First-principles data

Formula, Symmetry, System, Theory, Remark, Result
In3Sn, P4/mmm, "neutral In vacancy (site 1 of 2), 32-atom cell", r2SCAN+D3(BJ), doubtful, density of states within about 0.4 eV of the Fermi energy 0.469 states/eV per atom
AlRu2Nb, Fm-3m, "Ag replacing Nb, sublattice concentration 1/8", r2SCAN+SOC, -, density of states within about 0.4 eV of the Fermi energy 0.293 states/eV per atom
AlGaCo2Fe2Mn2, P-4m2, -, r2SCAN, doubtful: it relaxed to a cell whose proportions differ from the given one's by over 8%, density of states within about 0.4 eV of the Fermi energy 0.743 states/eV per atom; spin polarization P close to the Fermi level -37.42 %; maximum local spin moment 3.209 μ_B
Ag6Au8Pt, R-3, -, PBEsol, -, density of states within about 0.4 eV of the Fermi energy 0.280 states/eV per atom; c11 179.6 GPa; c12 132.1 GPa; c13 123.2 GPa; c33 211.4 GPa; c44 21.43 GPa